[r²SCAN] L12 CoPt3: ΔH_f = -0.15 eV atom⁻¹
[r²SCAN] Y2ScInN (P4/mmm): ΔH_f = -1.23 eV atom⁻¹
[mBEEF] MgZrPd2 (Cmmm) (remark: doubtful: it includes the strain energy of another functional's geometry): ΔH_f = -0.77 eV atom⁻¹
[LDA] CoCu3 (I4/mmm): ΔH_f = 0.17 eV atom⁻¹